We ran r²SCAN+SOC on Hf2 Mo9 Ti1 (space group No. 71) and found that its energy of formation is -0.1 eV per atom.